Calculated properties

1. RuLa2P [Amm2]: PBEsol+DMFT long-time d-shell moment in the paramagnet (maximum over sites) 0.101 Bohr magnetons, largest instantaneous d-shell magnetic moment 1.503 Bohr magnetons, quasiparticle mass enhancement 1.063
2. Ti2NbGe2Si4 [C222]: HSEsol volume 14.3 Å3/atom
3. Sc2SSe2 [Immm]: DFT-r2SCAN harmonic average of the effective mass of holes over crystal directions 0.333 m₀
4. ZnBeSeTe [R3m]: DFT-PBEsol (remark: without LO-TO splitting) maximum zone-center phonon frequency (no LO-TO splitting) 521 cm^-1
5. KFr2AsH2F4 [I4/mmm]: DFT-HSE06 frequency of the lowest Γ-point optical mode (negative values denote imaginary frequencies) -414.1 cm^-1
6. YLuVAsO8 [I-4m2]: DFT-HSE06 calculated energy band gap 5.05 eV
7. WMo3Ti2C3 [P3m1]: DFT-r2SCAN average DOS within approximately ±0.2 eV of the Fermi level 0.469 states/eV per atom
8. Bi3GaSeTe5 [Pm]: r2SCAN+rVV10 (remark: without LO-TO splitting) maximum zone-center phonon frequency (no LO-TO splitting) 185 cm^-1